## calcium copper silicide Ca₄Cu₃Si₃ (P2₁/m)
r²SCAN results
magnetic moment: 0.00 μB per atom

## surface of HO–Si(NH)–O–Si–CH₃ dimer units strained to ε = +1.5%
GGA-PBE results
strain and crowding energy: 0.66 eV per dimer
ionisation energy: 3.87 eV

## gold deposited on the (100) surface of palladium at 400 K and 0.1 monolayers per second
PBE barriers and bonds in kinetic Monte Carlo results
log10 of the islands per cm²: 12.03
seed left bare at 1 ML: 0.936 %

## zirconium niobium gallium boride Zr₃Nb₂Ga₃B (P6₃/mcm)
r²SCAN results
volume: 17.1 Å³ per atom

## PbHfO3 (Pna21)
r²SCAN results
density: 10.21 g/cm³
energy above competing phases: 25 meV/atom
cohesive energy: 6.30 eV/atom

## Hf-Ni-Sn compound Hf₄Ni₅Sn₄ (P4̄3m)
r²SCAN results
formation energy: -0.58 eV per atom

## Cu2Al4Te7 (C2)
r²SCAN results
magnetic moment: 0.00 μB per atom

## HfO2: polar orthorhombic HfO2 with 4 C and 1 N added, and 3 O removed, in charge state +1, structure 8e3c78
Our DFT code (PBEsol) results
energy from the start: -1.03 eV

## Pa-Hf-Tc compound PaHfTc₂ (Fm3̄m), (100)-oriented surface
r²SCAN+rVV10 results
work function: 3.80 eV

## CdTe with 50% ZnTe, doped with 10^18.2 cm⁻³ As, grown at 1000 °C with anion share 0.7
VASP (PBEsol with hybrid band edges) results
log10 of the holes per cm³: 17.97
acceptor level: 0.0612 eV
log10 of the compensating charge per cm³: 16.22
supersaturation: -0.205 eV

## Ba-Sr-Pt compound BaSrPt₂ (Pmmn)
r²SCAN+rVV10 results
volume: 27.4 Å³ per atom

## CrVSe2Cl2 (Pmm2)
r²SCAN+rVV10 results
volume: 21.6 Å³ per atom

## thorium iridium silicide ThIr₃Si₂ (P6/mmm)
r²SCAN+rVV10 results
magnetic moment: 0.00 μB per atom

## Sr-Ni-Zn compound SrNi₃Zn₂ (Cmmm)
r²SCAN results
formation energy: -0.17 eV per atom

## GaIn₃P₂As₂ on AlGa₃As₂Sb₂ (ε = −0.2%) with cation-first stacking
GGA-PBEsol results
size of the barrier's strain: 0.131 %

## Rb2PdH6 (Fm-3m), interstitial H
r²SCAN, against HSE06's band edges results
interstitial hydrogen's donor level below the conduction-band bottom: 1.91 eV
defect's acceptor level, above the valence-band top: 3.81 eV
defect's deepest level, from the nearer band edge: 1.91 eV

## zinc-blende GeSi(210) surface (F4̄3m)
r²SCAN+rVV10 results
ionization energy: 4.87 eV

## NaSi(CN2)N (Pbca)
r²SCAN results
density: 2.28 g/cm³
energy above competing phases: 18 meV/atom
cohesive energy: 5.34 eV/atom

## Th5Pb4 (P63/mcm)
r²SCAN results
formation energy: -0.50 eV per atom

## LaIrZnGeSb (P4/nmm)
r²SCAN results
energy above competing phases: 64 meV/atom
states at Fermi level: 0.33 per eV per atom

## gasparite-(La) (lanthanum orthoarsenate)
G₀W₀@r²SCAN results
calculated band gap by G0W0: 7.37 eV

## PbZrSi₂O₈ (Pmma)
HSE results
calculated band gap: 2.97 eV

## cesium lithium oxide CsLiO₂ (Cmme)
r²SCAN+rVV10 results
density: 4.65 g/cm³
cohesive energy: 3.40 eV/atom

## La-Pt-Sn compound LaPt₂Sn₂ (P4/nmm), (101)-oriented surface
r²SCAN results
surface energy: 1.05 J/m²